Computed values

We ran vdW-DF2 on CO on unpassivated, bare Au(111) (adsorbed without dissociation, 0.86/nm²) (remark: the real surface's reconstruction is left out) and found that its minimum C-Au distance between adsorbate C and surface Au is 2.10 angstrom.